Simulation summary

rutile titania (space group P4_2/mnm, #136), substitutional Mn on the Ti site, charge +1, spin 2, about C1 symmetry, nucleus: Ti with 6 O at 1.81 to 2.19 Å, 3.82 Å from the atom with the most spin, mean of 2 alike
functional: r²SCAN on HSE06 geometries
remark: not checked against measurements; a lower, rearranged state exists; the sign means little, as η is near 1
quadrupole coupling eQVzz/h of ⁴⁷Ti: 21.4 MHz